Simulation summary

## Mn14FeAl [Amm2]
r2SCAN results
remark: doubtful
volume per atom: 14.8 Å3/atom